Compound  Symmetry  Method  Result
LaYTe3  Pnma  r2SCAN shifted to the HSE06 gap + spin-orbit coupling  refractive index at long wavelengths 3.21; electronic permittivity 10.3; refractive index at 589 nm 3.71; birefringence at long wavelengths 0.055; birefringence at 589 nm 0.146; onset of direct absorption at 1 per μm 1.04 eV
Ba4HfO6  R-3c  r2SCAN shifted to the HSE06 gap  refractive index at long wavelengths 1.96; electronic permittivity 3.84; refractive index at 589 nm 2.00; birefringence at long wavelengths 0.032; birefringence at 589 nm 0.035; Abbe number 34
monoclinic Tl3YbS3  P21/m, #11  r2SCAN+rVV10 shifted to the HSE06 gap  refractive index at long wavelengths 2.94; electronic permittivity 8.64; refractive index at 589 nm 2.04; birefringence at long wavelengths 0.355; birefringence at 589 nm 0.976; onset of direct absorption at 1 per μm 1.57 eV
BiAuS2  P1  r2SCAN shifted to the HSE06 gap + spin-orbit coupling  refractive index at long wavelengths 3.48; electronic permittivity 12.1; refractive index at 589 nm 4.30; birefringence at long wavelengths 0.133; birefringence at 589 nm 0.532; onset of direct absorption at 1 per μm 1.05 eV
BaBeTh2N4  Cmcm  r2SCAN shifted to the HSE06 gap  refractive index at long wavelengths 2.53; electronic permittivity 6.39; refractive index at 589 nm 2.70; birefringence at long wavelengths 0.061; birefringence at 589 nm 0.122; onset of direct absorption at 1 per μm 2.51 eV
orthorhombic LiFeSe4O10  Pnc2, #30  r2SCAN+U shifted to the HSE06 gap  refractive index at long wavelengths 2.03; electronic permittivity 4.13; refractive index at 589 nm 2.11; birefringence at long wavelengths 0.094; birefringence at 589 nm 0.102; Abbe number 17
tetragonal KLi2I3  P-4m2, #115  r2SCAN+rVV10 shifted to the HSE06 gap  refractive index at long wavelengths 1.82; electronic permittivity 3.31; refractive index at 589 nm 1.86; birefringence at long wavelengths 0.009; birefringence at 589 nm 0.011; Abbe number 27
monoclinic Cs2Rb3KCl6  C2/m, #12  r2SCAN+rVV10 shifted to the HSE06 gap  refractive index at long wavelengths 1.56; electronic permittivity 2.42; refractive index at 589 nm 1.57; birefringence at long wavelengths 0.001; birefringence at 589 nm 0.001; Abbe number 50